Calculated properties

HSE06+D3 predicts that tetradymite-type Sb$_{2}$Te$_{2}$Se (temperature: 300) (remark: k-mesh untested) has a largest eigenvalue of the κ$_{l}$ tensor at 300 K (HSE06 + BTE) of 3.23 W/(m K), a mean lattice contribution to the thermal conductivity at 300 K with all elements monoisotopic (Boltzmann equation, HSE06) of 2.41 W/(m K), a BTE-calculated a-axis lattice thermal conductivity κ$_{L}$ at T = 300 K at the HSE06 level of 3.23 W/(m K), a lattice thermal conductivity along the b axis at 300 K from the Boltzmann transport equation with HSE06 of 3.23 W/(m K) and a c-axis lattice thermal conductivity at 300 K from the Boltzmann transport equation with HSE06 of 0.72 W/(m K).
HSE06 predicts that LiGe$_{2}$N$_{3}$ (Cmc2$_{1}$) (temperature: 300) has a largest eigenvalue of the κ$_{l}$ tensor at 300 K (HSE06 + BTE) of 56.73 W/(m K), a mean lattice contribution to the thermal conductivity at 300 K with all elements monoisotopic (Boltzmann equation, HSE06) of 53.75 W/(m K), a relative contribution of four-phonon processes to the scattering of heat-carrying modes at 300 K, from the Boltzmann transport equation with HSE06 of 3.0 %, a Λ at κ$_{cum}$/κ$_{L}$ = 0.5 (HSE06 phonon BTE, 300 K) of 170.2 nm, a BTE-calculated a-axis lattice thermal conductivity κ$_{L}$ at T = 300 K at the HSE06 level of 37.63 W/(m K) and a lattice thermal conductivity along the b axis at 300 K from the Boltzmann transport equation with HSE06 of 50.07 W/(m K).
HSE06 gives ScV2O6 (Cm) (temperature: 300) (remark: without scattering by spins) a largest eigenvalue of the κ$_{l}$ tensor at 300 K (HSE06 + BTE) of 3.49 W/(m K), a mean lattice contribution to the thermal conductivity at 300 K with all elements monoisotopic (Boltzmann equation, HSE06) of 2.77 W/(m K), a BTE-calculated a-axis lattice thermal conductivity κ$_{L}$ at T = 300 K at the HSE06 level of 2.38 W/(m K), a lattice thermal conductivity along the b axis at 300 K from the Boltzmann transport equation with HSE06 of 3.06 W/(m K) and a c-axis lattice thermal conductivity at 300 K from the Boltzmann transport equation with HSE06 of 3.09 W/(m K).
HSE06 predicts that monoclinic WCaSr$_{2}$O$_{6}$ (temperature: 300) has a largest eigenvalue of the κ$_{l}$ tensor at 300 K (HSE06 + BTE) of 2.81 W/(m K), a mean lattice contribution to the thermal conductivity at 300 K with all elements monoisotopic (Boltzmann equation, HSE06) of 2.60 W/(m K), a relative contribution of four-phonon processes to the scattering of heat-carrying modes at 300 K, from the Boltzmann transport equation with HSE06 of 11.2 %, a Λ at κ$_{cum}$/κ$_{L}$ = 0.5 (HSE06 phonon BTE, 300 K) of 26.1 nm, a BTE-calculated a-axis lattice thermal conductivity κ$_{L}$ at T = 300 K at the HSE06 level of 2.59 W/(m K) and a lattice thermal conductivity along the b axis at 300 K from the Boltzmann transport equation with HSE06 of 2.42 W/(m K).
HSE06 gives CaSeO4 (I41/a) a largest eigenvalue of the κ$_{l}$ tensor at 300 K (HSE06 + BTE) of 3.64 W/(m K).
HSE06 gives Te2O5 (P21) a largest eigenvalue of the κ$_{l}$ tensor at 300 K (HSE06 + BTE) of 8.57 W/(m K).
HSE06 predicts that HgMg$_{4}$S$_{5}$ (Cmc2$_{1}$) (temperature: 300) has a largest eigenvalue of the κ$_{l}$ tensor at 300 K (HSE06 + BTE) of 6.01 W/(m K), a mean lattice contribution to the thermal conductivity at 300 K with all elements monoisotopic (Boltzmann equation, HSE06) of 4.39 W/(m K), a relative contribution of four-phonon processes to the scattering of heat-carrying modes at 300 K, from the Boltzmann transport equation with HSE06 of 15.6 %, a Λ at κ$_{cum}$/κ$_{L}$ = 0.5 (HSE06 phonon BTE, 300 K) of 17.6 nm, a BTE-calculated a-axis lattice thermal conductivity κ$_{L}$ at T = 300 K at the HSE06 level of 2.80 W/(m K) and a lattice thermal conductivity along the b axis at 300 K from the Boltzmann transport equation with HSE06 of 4.03 W/(m K).
HSE06 predicts that Zr$_{2}$LiN$_{3}$ (Cmcm) has a largest eigenvalue of the κ$_{l}$ tensor at 300 K (HSE06 + BTE) of 20.99 W/(m K).
HSE06 predicts that Hg$_{4}$MgTe$_{5}$ (I$\bar{4}$) (temperature: 300) has a largest eigenvalue of the κ$_{l}$ tensor at 300 K (HSE06 + BTE) of 0.98 W/(m K), a mean lattice contribution to the thermal conductivity at 300 K with all elements monoisotopic (Boltzmann equation, HSE06) of 0.95 W/(m K), a relative contribution of four-phonon processes to the scattering of heat-carrying modes at 300 K, from the Boltzmann transport equation with HSE06 of 28.8 %, a Λ at κ$_{cum}$/κ$_{L}$ = 0.5 (HSE06 phonon BTE, 300 K) of 151.6 nm, a BTE-calculated a-axis lattice thermal conductivity κ$_{L}$ at T = 300 K at the HSE06 level of 0.98 W/(m K) and a lattice thermal conductivity along the b axis at 300 K from the Boltzmann transport equation with HSE06 of 0.98 W/(m K).
HSE06 gives GaMg$_{2}$SbN$_{4}$ (Pmn2$_{1}$) a largest eigenvalue of the κ$_{l}$ tensor at 300 K (HSE06 + BTE) of 76.86 W/(m K).
HSE06 gives AlMg$_{2}$AgS$_{4}$ (Pmn2$_{1}$) (temperature: 300) a largest eigenvalue of the κ$_{l}$ tensor at 300 K (HSE06 + BTE) of 3.33 W/(m K), a mean lattice contribution to the thermal conductivity at 300 K with all elements monoisotopic (Boltzmann equation, HSE06) of 3.04 W/(m K), a relative contribution of four-phonon processes to the scattering of heat-carrying modes at 300 K, from the Boltzmann transport equation with HSE06 of 17.9 %, a Λ at κ$_{cum}$/κ$_{L}$ = 0.5 (HSE06 phonon BTE, 300 K) of 110.6 nm, a BTE-calculated a-axis lattice thermal conductivity κ$_{L}$ at T = 300 K at the HSE06 level of 3.33 W/(m K) and a lattice thermal conductivity along the b axis at 300 K from the Boltzmann transport equation with HSE06 of 2.62 W/(m K).
HSE06 predicts that zircon-type scandium orthovanadate (I4$_{1}$/amd) has a largest eigenvalue of the κ$_{l}$ tensor at 300 K (HSE06 + BTE) of 3.54 W/(m K).
HSE06 predicts that ZnAl4As4S (R3m) has a largest eigenvalue of the κ$_{l}$ tensor at 300 K (HSE06 + BTE) of 21.55 W/(m K).
HSE06 predicts that Mg3TeO6 (R-3) has a largest eigenvalue of the κ$_{l}$ tensor at 300 K (HSE06 + BTE) of 7.48 W/(m K).
HSE06 gives Ga$_{3}$CuAs$_{2}$Se$_{2}$ (P$\bar{4}$m2) a largest eigenvalue of the κ$_{l}$ tensor at 300 K (HSE06 + BTE) of 11.48 W/(m K).
HSE06 gives MoSc$_{2}$O$_{6}$ (P321) (temperature: 300) a largest eigenvalue of the κ$_{l}$ tensor at 300 K (HSE06 + BTE) of 2.86 W/(m K), a mean lattice contribution to the thermal conductivity at 300 K with all elements monoisotopic (Boltzmann equation, HSE06) of 2.86 W/(m K), a relative contribution of four-phonon processes to the scattering of heat-carrying modes at 300 K, from the Boltzmann transport equation with HSE06 of 9.6 %, a Λ at κ$_{cum}$/κ$_{L}$ = 0.5 (HSE06 phonon BTE, 300 K) of 32.8 nm, a BTE-calculated a-axis lattice thermal conductivity κ$_{L}$ at T = 300 K at the HSE06 level of 2.84 W/(m K) and a lattice thermal conductivity along the b axis at 300 K from the Boltzmann transport equation with HSE06 of 2.84 W/(m K).